Simulation summary

NiAl(110) surface (CsCl prototype) with one nickel adatom per simulation cell, 93 Å² surface supercell by r2SCAN => mean Al-Ni bond length between added atoms and substrate 2.42 Å, average Ni(ads)–Ni(substrate) bond distance 2.27 Å